DFT results

When the gas-phase dissociative electron attachment e⁻ + LaCp2(SH) → LaCp2⁻ + SH is calculated with PBE0-D3(BJ)//ωB97X-D3(BJ) (remark: not checked against measurements; a ground state's spin is unsure), the E<sub>th</sub> (thermochemical, 0 K) is 3.50 eV.

When an O atom (bonded to 3 In at 2.10 to 2.15 Å) in amorphous phase of In-Ga-Zn-O with 3:1:1 cation stoichiometry (sample 8, generated by quenching, no defect introduced) is calculated with r²SCAN (remark: such values missed their lab check; a learned potential made the glass), the ¹⁷O quadrupolar coupling constant C_Q is 3.23 MHz and the η<sub>Q</sub> is 0.45.

We ran LC-ωPBE-D3(BJ)/SMD//B3LYP-D4 on rupture of the Hf-O bond in Hf(OH)<sub>3</sub>-OZr(OH)<sub>3</sub>, a doped or mixed HfO<sub>2</sub> cluster model, by HF (aq) (3 additional explicit water molecules, 1 M etchant, pathway in which the metal first binds the incoming group) (remark: this method missed its lab check; the metal has fewer neighbors than in many solids, so may react far more easily than its film; the metal may hold too few waters; ωB97M-V's barriers on metals are below measured ones; forms with a further bridge, which can be much lower, were left out) and found that its Gibbs free energy barrier at 25 °C (largest rise from the reactants or any preceding minimum) is 51.9 kJ mol⁻¹ and its decadic logarithm of the Eyring–Polanyi rate per bond in s⁻¹ at 25 °C with etchant at 1 mol dm⁻³ is 3.7.

When Mg on Si's site next to Si on C's site in 4H-SiC (P63mc) (on the quasi-cubic site of C and the quasi-cubic site of Si, net spin 1 μB at charge +1 and 0 μB at charge 0, in a metastable form at charge +1) is calculated with HISS (remark: one charge is never the lowest (negative U); this method missed its lab check), the E(+/0) - E<sub>VBM</sub> is 0.62 eV and the E<sub>CBM</sub> - E(+/0) is 3.06 eV.

We ran transition-state theory on PBEsol with r2SCAN+rVV10's prefactor on a single adsorbed tungsten atom on (111)-oriented iridium strained 1.5% in biaxial tension (remark: not checked against measurements) and found that its single-path hopping rate in the most favourable direction at 25 °C is 6.5 s⁻¹, its single-path hopping rate in the most favourable direction at 100 °C is 1400 s⁻¹, its single-path hopping rate in the most favourable direction at 250 °C is 670000 s⁻¹ and its single-path hopping rate in the most favourable direction at 400 °C is 2e+07 s⁻¹.

When Zn migration by the vacancy mechanism in Ni2Al3 (P-3m1) (on Ni's site, paired with a vacancy of Ni) is calculated with RPBE on r2SCAN geometries (remark: not checked against measurements), the binding energy of the solute–vacancy pair (positive values mean binding) is 0.11 eV.

We ran r2SCAN+rVV10 on the etch step (*Ge)GeF3 → *GeF + GeF2(g) (GeF2 leaving; once the site has reacted with 2 HF) on Ge(100)-2×1 with the dangling bond of every dimer atom saturated by one H (in-plane cell area of 1.28 nm²) (remark: its k-points omit Γ, so the gap may be too wide; may include the relief of strain in an etched pit) and found that its vacuum-referenced energy of the slab's highest occupied state after reaction and desorption of any volatile product is -5.10 eV and its position of the slab's lowest empty electronic level after the step and loss of any gaseous product (vacuum level set to zero) is -3.57 eV.

We ran r²SCAN on vacancy-mediated migration of Ru in NiSi<sub>2</sub> (Fm-3m) (on the Ni sublattice, in a pair with one Ni vacancy) and found that its q<sub>Bader</sub>(Ru) at the transition state is -0.75 e, its Ru magnetic moment at the saddle point is 0 Bohr magnetons, its relaxation volume at the saddle point is 2.2 Å^3, its shortest Ru–Si separation in the transition-state geometry is 2.36 angstrom and its shortest Ru–Ni separation in the transition-state geometry is 2.73 angstrom.